orthorhombic Mg2 O4 Si1 (Cmc2₁), Pd replacing Mg (4-fold site), 1-in-12 replacement by DFT-LDA → computed widest gap in the density of states around EF 1.653 eV, computed HOMO-LUMO gap 1.653 eV [experiment: undoped Mg2 O4 Si1 (forsterite, Pnma): band gap = 8.7 eV (300 K, normal-incidence specular reflectance)]
orthorhombic Al5 Co6 Ti1 (Cmmm), neutral Co vacancy (next to 6 Al and 2 Ti), 36-site supercell by r²SCAN → mean outward relaxation of the nearest neighbours around the defect -0.079 Å, max. displacement of host atoms 0.118 Å